We ran DFT (PBE) on SnSiO4 in I4_1/amd, No. 141 and found that its atomic volume is 11.0 Å³/atom. We ran PET-MAD-S 1.6 (machine-learned potential) on SrMg in Pm-3m, No. 221 (at a pressure of 4 GPa) and found that its atomic volume is 31.6 Å³/atom.